Chevrel-phase LiMo6Se8: theory against experiment

Band gap
- expt.: 0 eV (a metal, no gap)
- calculated, vdW-DF-cx: 0.00 eV
- calculated, GFN1-xTB (tight binding): 0.00 eV
- calculated, r2SCAN meta-GGA: 0.00 eV
- calculated, DFT (PBE): 0.00 eV
- calculated, DFT (PBEsol): 0.00 eV
- calculated, revPBE: 0.00 eV